AlGa2LaMg (space group I-4m2, No. 119), (100) surface, 10.8 Å thick film / LDA (remark: doubtful) / electronic DOS in a window of about ±0.2 eV centered on the Fermi energy: 0.393 states/eV per atom
Al4PtIr3 (space group P4/mmm, No. 123), (110) surface, 8.2 Å thick film / r2SCAN / electronic DOS in a window of about ±0.2 eV centered on the Fermi energy: 0.504 states/eV per atom
Ag2Au4Ca (space group I4/mmm, No. 139), (101) surface, 8.5 Å thick film / r2SCAN / electronic DOS in a window of about ±0.2 eV centered on the Fermi energy: 0.279 states/eV per atom
CdZr (space group P4/nmm, No. 129) / r2SCAN / electronic DOS in a window of about ±0.2 eV centered on the Fermi energy: 0.691 states/eV per atom / Fermi velocity averaged over the Fermi surface: 4.056 10⁵ m/s
MoCoNi2 (space group I4/mmm) / r2SCAN / electronic DOS in a window of about ±0.2 eV centered on the Fermi energy: 0.988 states/eV per atom / Fermi velocity averaged over the Fermi surface: 2.488 10⁵ m/s
FeSc2C2 (space group C2/m, No. 12) / HSE06 / electronic DOS in a window of about ±0.2 eV centered on the Fermi energy: 0.306 states/eV per atom / spin polarization P close to the Fermi level: -22.67 % / highest spin magnetic moment among all atomic sites: 2.299 μB
IrV2C (space group R3m, No. 160), (11-20) surface, 8.5 Å thick film / HSEsol / electronic DOS in a window of about ±0.2 eV centered on the Fermi energy: 0.536 states/eV per atom
SnAuSc, (10-10) thin film, ~8 Å thick, indexed on the ordered crystal's axes / HSE06 / electronic DOS in a window of about ±0.2 eV centered on the Fermi energy: 0.449 states/eV per atom
Rh5Hf4Sc (space group P4/mmm, No. 123), (110) surface, 6.9 Å thick film / PBEsol / electronic DOS in a window of about ±0.2 eV centered on the Fermi energy: 0.644 states/eV per atom
TaPt2S3Se3 (space group Cm) / HISS / electronic DOS in a window of about ±0.2 eV centered on the Fermi energy: 0.336 states/eV per atom
TiCo2NiSi2 (space group Pmn21), (100) surface, 7.2 Å film / PBEsol / electronic DOS in a window of about ±0.2 eV centered on the Fermi energy: 0.768 states/eV per atom
CuPt2Co2 (space group Imm2, No. 44), (010) surface, 7.2 Å thick film / PBEsol / electronic DOS in a window of about ±0.2 eV centered on the Fermi energy: 1.018 states/eV per atom / spin polarization P close to the Fermi level: -56.69 % / highest spin magnetic moment among all atomic sites: 1.961 μB
Y5AsSb4 (space group I4/mmm, No. 139), (110) surface, 12.1 Å thick film / r2SCAN+rVV10 / electronic DOS in a window of about ±0.2 eV centered on the Fermi energy: 0.089 states/eV per atom
Hf2Au2In (space group P42/mnm), (101) surface, 10.2 Å film / HISS / electronic DOS in a window of about ±0.2 eV centered on the Fermi energy: 0.410 states/eV per atom
Mg3Y3RhPd2 (space group P-62m), (10-10) surface, 19.0 Å film / r2SCAN+D3(BJ)-ATM / electronic DOS in a window of about ±0.2 eV centered on the Fermi energy: 0.694 states/eV per atom
ZnAuMg2Ba (space group I4mm, No. 107) / optB88-vdW / electronic DOS in a window of about ±0.2 eV centered on the Fermi energy: 0.674 states/eV per atom
CoCr2B2 (space group P4/mbm, No. 127) / BEEF-vdW / electronic DOS in a window of about ±0.2 eV centered on the Fermi energy: 0.992 states/eV per atom / spin polarization P close to the Fermi level: -37.94 % / highest spin magnetic moment among all atomic sites: 0.538 μB
Ti3Sb (space group I4/mcm, No. 140), (101) surface, 7.0 Å thick film / PBEsol / electronic DOS in a window of about ±0.2 eV centered on the Fermi energy: 1.229 states/eV per atom
Al2IrTi (space group I-4m2, No. 119), (100) surface, 11.7 Å thick film / HSE06 / electronic DOS in a window of about ±0.2 eV centered on the Fermi energy: 0.347 states/eV per atom
IrBaAs2, (001) thin film, ~11 Å thick, indexed on the ordered crystal's axes, outermost Ir replaced by Co / HISS / electronic DOS in a window of about ±0.2 eV centered on the Fermi energy: 0.273 states/eV per atom
VGe (space group P2_13, No. 198) / rMS-RPBEl / electronic DOS in a window of about ±0.2 eV centered on the Fermi energy: 0.511 states/eV per atom
Al4Co2Ir (space group R-3m, No. 166) / TM / electronic DOS in a window of about ±0.2 eV centered on the Fermi energy: 0.615 states/eV per atom
YCu2Ga2 (space group P4/nmm), (100) surface, 8.1 Å film / r2SCAN (remark: doubtful) / electronic DOS in a window of about ±0.2 eV centered on the Fermi energy: 0.449 states/eV per atom
full-Heusler SnRu2Mn, (110) surface, 8.7 Å thick film / r2SCAN (remark: not the ground state) / electronic DOS in a window of about ±0.2 eV centered on the Fermi energy: 0.849 states/eV per atom / spin polarization P close to the Fermi level: 51.73 % / highest spin magnetic moment among all atomic sites: 4.000 μB
PtCoFe (space group I4mm, No. 107), (100) surface, 5.3 Å thick film / HSE12s / electronic DOS in a window of about ±0.2 eV centered on the Fermi energy: 0.345 states/eV per atom / spin polarization P close to the Fermi level: -22.21 % / highest spin magnetic moment among all atomic sites: 3.662 μB
Nb2Ta2Hf (space group R-3m, No. 166), (10-10) surface, 10.9 Å thick film / BEEF-vdW / electronic DOS in a window of about ±0.2 eV centered on the Fermi energy: 1.309 states/eV per atom
Cu3Si (space group P6_3/mmc, No. 194) / HSE06 / electronic DOS in a window of about ±0.2 eV centered on the Fermi energy: 0.208 states/eV per atom
MgCu2Zn4 (space group R-3m), (0001) surface, 6.2 Å film / r2SCAN (remark: doubtful) / electronic DOS in a window of about ±0.2 eV centered on the Fermi energy: 0.376 states/eV per atom
GaNi5Ir2 (space group Fmmm, No. 69), (110) surface, 10.4 Å thick film / r2SCAN / electronic DOS in a window of about ±0.2 eV centered on the Fermi energy: 1.419 states/eV per atom
La2MgP2, (100) thin film, ~12 Å thick, indexed on the ordered crystal's axes, outermost La replaced by Sc / optPBE-vdW / electronic DOS in a window of about ±0.2 eV centered on the Fermi energy: 0.559 states/eV per atom
AuV8 (space group I4/mmm, No. 139) / HSE06 / electronic DOS in a window of about ±0.2 eV centered on the Fermi energy: 0.702 states/eV per atom
NiHfSi3 (space group Cmmm, No. 65), (010) surface, 10.1 Å thick film / PBEsol / electronic DOS in a window of about ±0.2 eV centered on the Fermi energy: 0.486 states/eV per atom